Computed values

- AsISr₂ [R-3m], +1.5% uniaxial strain along [1-100]: CHGNet 0.3.0+D3(BJ) (machine-learned potential) lowest optical phonon at the zone centre (negative if imaginary) 70.55 cm⁻¹
- CuGa₅Y [P4/mmm]: DFT-PBEsol elastic constant C33 125.1 GPa, elastic constant C44 26.38 GPa, Poisson's ratio (Hill average) 0.322, longitudinal speed of sound in a polycrystal 4.292 km/s, transverse speed of sound in a polycrystal 2.198 km/s, elastic Debye temperature 282.3 K
- AgLuMg₂ [F-43m]: DFT-PBEsol elastic Debye temperature 239.1 K
- ordered Sc₀.₅Al₀.₂₅Ga₀.₂₅N [R3m]: r2SCAN+D3(BJ) volume 10.0 Å³ per atom
- O₂S₅SeSi₄ [P1]: DFT-PBEsol static permittivity 7.2
- AsGa₂In₄Sb₅ [P3m1]: DFT-PBEsol lowest optical phonon at the zone centre (negative if imaginary) 23.79 cm⁻¹, mean lattice thermal conductivity at 300 K 8.103 W/(m K), lattice thermal conductivity across the c axis at 300 K 8.924 W/(m K), mean lattice thermal conductivity at 300 K with a single isotope of each element 8.142 W/(m K)
- perovskite MgGeO3 [Pnma]: DFT-PBEsol (remark: doubtful) hole mass (harmonic mean over directions) 1.526 m_e
- ordered ZrMoAl₀.₇₅Ga₀.₂₅ [Amm2]: DFT-PBEsol energy of formation -0.31 eV per atom
- BIn₄Sb₅ [R3m]: PET-OMat-S (machine-learned potential) energy of formation 0.16 eV per atom
- Mg₂Rb₂SnTe₄ [C2/m]: DFT (LDA) calculated band gap 1.11 eV
- CrB-type BTa, +4.5% shear strain between [100] and [010]: DFT (r2SCAN) lowest optical phonon at the zone centre (negative if imaginary) 166.3 cm⁻¹
- Ag₂O₃ [Fdd2], -1.5% uniaxial strain along [001]: r2SCAN+D4+SOC energy relative to the unstrained cell 0.388 meV/atom, uniaxial stress, positive in tension -0.654 GPa
- Nb₆PdRh [Pm-3]: DFT (LDA) density of states within about 0.4 eV of the Fermi level 0.973 states/eV per atom, energy of mixing from Nb3Rh and Nb3Pd in the Pm-3n structure -0.712 meV/atom
- ordered Mg₀.₄Hg₀.₂Zn₀.₄O [R3m]: HSEsol+SOC mean electron mass 0.32 electron masses
- Mg2Hg2S3Se [R3m], -2% biaxial strain in the (11-20) plane: MACE-MPA-0 (machine-learned potential) volume 25.6 Å³ per atom
- MgNbCuNi [F-43m]: HSEsol calculated band gap 0.00 eV